Calculated properties

β-alumina-type Ga11KO17 by r2SCAN meta-GGA -> ⟨γ⟩_Wulff 1.22 J/m^2, relative area of the most exposed facet family in the Wulff construction 41 %, flatness of the Wulff polyhedron 1.04, elongation of the equilibrium crystal habit 1, sphericity of the Wulff shape 0.93, E_f of a 5 nm nanoparticle -1.971 eV atom⁻¹
Hf4C3O [Pm-3m] by DFT (PBEsol) -> ⟨γ⟩_Wulff 1.77 J/m^2, relative area of the most exposed facet family in the Wulff construction 100 %, flatness of the Wulff polyhedron 1, elongation of the equilibrium crystal habit 1, sphericity of the Wulff shape 0.81, E_f of a 5 nm nanoparticle -1.226 eV atom⁻¹
AsS3 [P321, #150] by r2SCAN+rVV10 -> formation energy -0.03 eV atom⁻¹
Hf5Sc2RbN8 [P-3m1, #164] by r2SCAN meta-GGA -> crystallographic density D_x 9.65 g/cc, ΔE vs. competing phases 110 meV per atom, cohesive energy (E_coh) 6.70 eV atom⁻¹, total DOS at the Fermi energy 0.16 per eV per atom